Crystal  Case  Functional  Remark  Shortest bond length between an Hf atom of the adsorbate and an H atom of the surface [angstrom]  Largest adsorption-induced change in Hf-Cl bond length [angstrom]
HfCl4/H/Si0.5Ge0.5(100)-(2×1) with 1 ML H, i.e. one H per surface dimer atom  coverage 0.82 per nm², intact  r2SCAN+rVV10  one random arrangement of the alloy  2.31  0.024
HfCl4 adsorption on Ge(100)-2×1 with a single H on each atom of every dimer  coverage 0.78 per nm², intact  r2SCAN+rVV10  -  2.32  0.026
HfCl4 adsorption on Si(100)-2×1 with a single H on each atom of every dimer  coverage 0.85 per nm², intact  r2SCAN+rVV10  -  2.32  0.020